We ran r2SCAN+rVV10 on AgPuH2Br8 in P-1 and found that its distance between the nearest hydrogen and bromine atoms is 1.45 Å, its distance between the nearest silver and bromine atoms is 2.67 Å and its distance between the nearest plutonium and bromine atoms is 2.73 Å.

We ran r2SCAN on fcc thorium and found that its reflectance at 450 nm is 81 %, its reflectance at 550 nm is 75 %, its reflectance at 633 nm is 73 % and its reflectance at 650 nm is 74 %.

When AgCu2Zn in Pmmn is calculated with r2SCAN, the reflectance at 450 nm is 65 %, the reflectance at 550 nm is 83 %, the reflectance at 633 nm is 89 % and the reflectance at 650 nm is 90 %.

We ran r2SCAN shifted to the HSE06 gap on FNa3S in Pnma and found that its long-wavelength refractive index is 1.75, its ion-clamped dielectric constant is 3.06, its index of refraction at 589 nm is 1.80, its Δn (long-wavelength limit) is 0.005, its optical birefringence at 589 nm is 0.007 and its νd is 19.